First-principles data

PET-OMat-S (machine-learned potential) run on Ba2ZnS3 [Pnma], -1.5% biaxial strain in the (001) plane finished: ΔE vs. the undeformed cell = 3.069 meV/atom, avg. in-plane stress (+ = tension) = -1.221 GPa
PET-MAD-S 1.6 (machine-learned potential) run on In2GaAlSe6, sheet, +3% biaxial strain in its plane finished: ΔE vs. the undeformed cell = 8.773 meV/atom, average in-plane stress (tensile positive) = 0.977 N/m
PBE+D3(BJ) run on NbSnS2Se2 [P2/m, #10], -2.4% equibiaxial strain in (100) (remark: doubtful) finished: ΔE vs. the undeformed cell = 11.34 meV/atom
MACE-MPA-0 (machine-learned potential) run on TaMoPt4Si6 [Pm, #6], +1.6% uniaxial strain parallel to [001] finished: ΔE vs. the undeformed cell = 2.683 meV/atom, uniaxial tensile stress (negative in compression) = 3.582 GPa
PW91 run on NbMnCoAl [F-43m, #216], -1.5% equibiaxial strain in (001) finished: ΔE vs. the undeformed cell = 7.359 meV/atom, avg. in-plane stress (+ = tension) = -5.860 GPa
GFN1-xTB (tight binding) run on MoSSe [P-6m2, #187], -1.5% strain along the [11-20] axis, no transverse cell relaxation finished: ΔE vs. the undeformed cell = 1.888 meV/atom, uniaxial tensile stress (negative in compression) = -2.169 GPa
GFN1-xTB (tight binding) run on SiGe7 [P3m1, #156], -1.5% uniaxial strain parallel to [0001] finished: ΔE vs. the undeformed cell = 1.920 meV/atom, uniaxial tensile stress (negative in compression) = -1.713 GPa
GGA-PBE run on NaAgSe [P4/nmm, #129], +0.75% equibiaxial strain in (001) finished: ΔE vs. the undeformed cell = 0.393 meV/atom, avg. in-plane stress (+ = tension) = 0.384 GPa
GGA-PBEsol run on CsRbTeI6 [F-43m, #216], +4.5% strain along the [001] axis, no transverse cell relaxation finished: ΔE vs. the undeformed cell = 4.113 meV/atom, uniaxial tensile stress (negative in compression) = 0.656 GPa
GGA-PBEsol run on Cd4ZnO5 [R-3m, #166], +1.6% (0001) biaxial strain, out-of-plane dimension fixed finished: ΔE vs. the undeformed cell = 5.935 meV/atom, avg. in-plane stress (+ = tension) = 4.947 GPa
GGA-PBEsol run on La2CdSnO6 [P2_1/c, #14], under +1.2% shear between [100] and [010] finished: ΔE vs. the undeformed cell = 0.328 meV/atom, shearing stress = 0.636 GPa
PET-OMat-S (machine-learned potential) run on CaCo4O8 [R-3m, #166], +2% strain along the [0001] axis, no transverse cell relaxation finished: ΔE vs. the undeformed cell = 1.531 meV/atom, uniaxial tensile stress (negative in compression) = 2.075 GPa
r²SCAN run on CoPdNi2Si8 [Cm, #8], +1.6% (010) biaxial strain, out-of-plane dimension fixed (remark: doubtful) finished: ΔE vs. the undeformed cell = 7.687 meV/atom
GGA-PBEsol run on MgCdZn2S4 [P3m1, #156], -1% equibiaxial strain in (0001) finished: ΔE vs. the undeformed cell = 1.575 meV/atom, avg. in-plane stress (+ = tension) = -1.194 GPa
PET-OMAD-S (machine-learned potential) run on hcp Ru [P63/mmc], -3% biaxial strain in the (10-10) plane finished: ΔE vs. the undeformed cell = 56.31 meV/atom, avg. in-plane stress (+ = tension) = -23.45 GPa
PET-MAD-S 1.6 (machine-learned potential) run on SnSi7 [P3m1], +2% biaxial strain in the (0001) plane finished: ΔE vs. the undeformed cell = 9.307 meV/atom, avg. in-plane stress (+ = tension) = 3.332 GPa
PET-OMat-S (machine-learned potential) run on TiAl [P-6m2, #187], +2% equibiaxial strain in (0001) finished: ΔE vs. the undeformed cell = 7.137 meV/atom, avg. in-plane stress (+ = tension) = 3.026 GPa
GGA-PBE run on GeO2 [C2/c, #15], -0.8% equibiaxial strain in (001) finished: ΔE vs. the undeformed cell = 0.690 meV/atom, avg. in-plane stress (+ = tension) = -0.563 GPa
EAM (force field) run on TiTaMo2 [Imm2], +1% biaxial strain in the (100) plane finished: ΔE vs. the undeformed cell = 2.813 meV/atom, avg. in-plane stress (+ = tension) = 2.700 GPa
PET-OMat-S (machine-learned potential) run on Ni2GeSi [P2_1, #4], -2.4% equibiaxial strain in (001) finished: ΔE vs. the undeformed cell = 3.459 meV/atom, avg. in-plane stress (+ = tension) = -1.538 GPa
MACE-MPA-0 (machine-learned potential) run on WS2, 2D sheet, biaxial strain ε∥ = +2% finished: ΔE vs. the undeformed cell = 10.12 meV/atom, average in-plane stress (tensile positive) = 2.507 N/m
GGA-PBEsol run on Sn2Ge5Si [Pm, #6], +3% uniaxial strain parallel to [100] finished: ΔE vs. the undeformed cell = 6.258 meV/atom, uniaxial tensile stress (negative in compression) = 2.758 GPa
EAM (force field) run on Ti2CuAl3 [Cm, #8], -0.75% equibiaxial strain in (010) finished: ΔE vs. the undeformed cell = 0.512 meV/atom, avg. in-plane stress (+ = tension) = -0.689 GPa
CHGNet 0.3.0 (machine-learned potential) run on Ba2ZrVS6 [P-3m1, #164], +0.75% equibiaxial strain in (11-20) finished: ΔE vs. the undeformed cell = 0.428 meV/atom, avg. in-plane stress (+ = tension) = 0.350 GPa